First-principles data

La2Bi2Ti3O12 in Pc by r2SCAN -> shear modulus 65 GPa, Young's modulus 161 GPa
BaPt2Al in Pmmn by r2SCAN -> shear modulus 25 GPa, Young's modulus 67 GPa
ZrN in P63/mmc by r2SCAN -> formation energy -1.81 eV/atom; vs measured: ZrN (Fm-3m): formation enthalpy = -355.28 kJ/mol (298 K)
CoSb2O6 in P42/mnm by r2SCAN -> formation energy -1.52 eV/atom
Bi$_7$TaSb$_{24}$Se$_{48}$ in Cm, no. 8 by r2SCAN+rVV10 -> formation energy -0.29 eV/atom
Er$_3$Zr$_2$Sn$_4$ (100) in P2$_1$/c, no. 14 by r2SCAN -> surface energy 1.21 J/m2
ErSeI in Pmmn, no. 59 by r2SCAN+D4 -> bulk modulus 19 GPa
Ta$_{18}$PdGe$_{11}$ in C2, no. 5 by r2SCAN -> formation energy -0.34 eV/atom
Co$_2$Ni in Pnma, no. 62 by r2SCAN -> volume 10.6 Å³/atom
Hg2ZnTe3 in Cc, (010) surface by HSE06, as a correction to r2SCAN+rVV10 (remark: about 0.3 eV less on a face of like energy) -> ionisation energy by HSE06 at the most stable face 5.28 eV, electron affinity by HSE06 4.50 eV
ThGe2 in Cmmm, (130) surface by PBEsol -> surface energy 1.09 J/m2
CoGa$_{15}$Bi$_8$P$_8$ (10$\bar{1}$) in C2, no. 5 by r2SCAN+rVV10 -> surface energy 0.81 J/m2